DFT results

According to DFT-PBEsol, ordered Ta$_{0.5}$Nb$_{0.5}$N (No. 156) has a volume per atom of 12.8 Å3/atom.

At the DFT-PBEsol level, Al2ScInN4 (I-4m2) shows a lowest ω$_{opt}$(Γ) (< 0 if imaginary) of -75.66 cm-1.

According to PET-MAD-S 1.6 (machine-learned potential), HfZrO4 (I41/a) has a total energy with respect to the Pc structure of 15.93 meV/atom.

According to LAK, ZrFe4Al8 (I4/mmm) (spins ferromagnetic) (remark: doubtful: it includes the strain energy of another functional's geometry) has a formation energy from the elements of -0.28 eV per atom.

At the DFT (r2SCAN) level, Pb$_{2}$HfSnO$_{6}$ (No. 225) (at 4.5 GPa) shows a m$_{e}$* of 0.29 m₀.

According to SCAN, Y3GaC (Pm-3m) (remark: doubtful) has a D(E) averaged from about 0.2 eV below to about 0.2 eV above E$_{F}$ of 0.145 states/eV per atom.

At the PET-OMat-S (machine-learned potential) level, tetragonal Mg2PbAsBr3 (#123) (remark: without LO-TO splitting) shows an ω$_{max}$(Γ) of 154 cm-1.

At the DFT-PBE level, GaBi (P63/mmc) shows a mass density of 8.570 g/cc, an average distance from each atom to its closest neighbor of 3.013 Å, a cell length a of 4.050 Å, a c-axis length of 7.605 Å and a minimum nearest-neighbour distance for Bi of 3.013 Å.

At the LDA+SOC level, GaSnC$_{2}$ (No. 166) (at 7.5 GPa) shows a volume per atom of 11.1 Å3/atom.

At the PBE+D3 level, In2AsSb (P-4m2) (remark: doubtful) shows a C44 of 26.31 GPa, a ν$_{VRH}$ of 0.310, a Vickers hardness (empirical model) of 2.983 GPa, a v$_{L}$ (polycrystal) of 3.624 km s⁻¹, a v$_{t}$ (polycrystal) of 1.901 km s⁻¹ and a θ$_{D}$ from the mean sound velocity of 198.6 K.

According to DFT-PBE, LiPt$_{6}$Pd (No. 123) (-1% uniaxial strain along [001]) has a cell length a of 3.926 Å, a c-axis length of 7.787 Å, a mass density of 17.76 g/cc, an average distance from each atom to its closest neighbor of 2.735 Å, a d$_{min}$(Li–first shell) of 2.722 Å and a longest center-to-vertex distance in the Li coordination polyhedron of 2.776 Å.

According to DFT (LDA), InScNP (No. 156) has a compression modulus of 98 GPa.

At the PET-OMAD-S (machine-learned potential) level, YGa$_{2}$AlN$_{4}$ (No. 119) (remark: without LO-TO splitting) shows an ω$_{max}$(Γ) of 703 cm-1.

According to PBE+D3(BJ), ordered Mg$_{0.5}$Zn$_{0.5}$O (No. 156) (+3% biaxial strain in the (0001) plane) has an E(ε) − E(0) of 11.45 meV/atom and a mean in-plane stress σ$_{∥}$ (positive = tensile) of 4.651 GPa.

At the GFN1-xTB (tight binding) level, ZrS$_{2}$ (zirconium disulfide) (No. 29) (+0.75% uniaxial strain along [100]) shows a volume per atom of 20.4 Å3/atom.

According to SevenNet-0 (machine-learned potential), HfTi$_{2}$Nb$_{2}$N$_{5}$ (No. 160) (-2% uniaxial strain along [11-20]) has a volume per atom of 10.6 Å3/atom.

At the DFT (r2SCAN) level, Ag2PdSn (Pm) (-1.5% biaxial strain in the (100) plane) shows a D(E) averaged from about 0.2 eV below to about 0.2 eV above E$_{F}$ of 0.328 states/eV per atom, an E(ε) − E(0) of 3.572 meV/atom and a mean in-plane stress σ$_{∥}$ (positive = tensile) of -1.690 GPa.

According to DFT-PBE, K$_{3}$Cl$_{2}$Br (No. 164) (-1% biaxial strain in the (0001) plane) has a m$_{e}$* of 0.39 m₀.

At the DFT-PBE level, TiTa$_{2}$NbN$_{4}$ (No. 10) (at 6 GPa) shows a D(E) averaged from about 0.2 eV below to about 0.2 eV above E$_{F}$ of 0.431 states/eV per atom.

At the RPBE level, L12 PtAu3 (Pm-3m) (+0.5% uniaxial strain along [111]) (remark: doubtful: the k-mesh, or the interpolation on it, may be too coarse) shows a D(E) averaged from about 0.2 eV below to about 0.2 eV above E$_{F}$ of 0.468 states/eV per atom and a mean magnitude of the group velocity on the Fermi surface of 6.779 10⁵ m/s.

At the DFT-PBEsol level, ordered NbAs$_{0.25}$P$_{0.75}$ (No. 5) (+2.25% biaxial strain in the (010) plane, other dimensions held) shows an E(ε) − E(0) of 22.97 meV/atom and a mean in-plane stress σ$_{∥}$ (positive = tensile) of 10.08 GPa.

According to PBE+D3(BJ), Al5As4Sb (I-4m2) has a calculated bandgap energy of 1.17 eV.

According to PET-OMat-S (machine-learned potential), Cr$_{3}$Si (trichromium silicide) (No. 223) (+1% biaxial strain in the (110) plane) has an E(ε) − E(0) of 3.209 meV/atom and a mean in-plane stress σ$_{∥}$ (positive = tensile) of 4.407 GPa.

At the DFT-PBEsol level, CaF2 (Fm-3m) shows a mass density of 3.260 g/cc, an average distance from each atom to its closest neighbor of 2.346 Å, a cell length a of 5.418 Å and a Ca-site bond length averaged over the 8 nearest neighbours of 2.346 Å. Measurements on it find a density of 3.18 g/cm³ (CaF2 type) and a = 5.4 Å (X-ray diffraction).